DFT results

- NaZn2Ge2 (space group #139): DFT (PBEsol) (remark: without LO-TO splitting) ω_max(Γ) 252 cm⁻¹
- Pd2GeBi (space group #8), at 5 GPa: DFT (PBE) a-axis length 6.932 Å, unit cell dimension b 8.389 Å, c 5.374 Å, calculated density 11.04 g cm⁻³, nearest-neighbor distance averaged over all atoms 2.698 Å, d_min(Ge–first shell) 2.627 Å
- B20 CoSi (space group P213), -3% biaxial strain in the (001) plane, other dimensions held: DFT (PBEsol) lowest optical phonon frequency at Γ (imaginary shown as negative) 223.2 cm⁻¹
- TiMoRu2 (space group P4/mmm), +2% uniaxial strain along [001]: DFT (PBE) (remark: doubtful) strain-induced change in total energy 3.417 meV/atom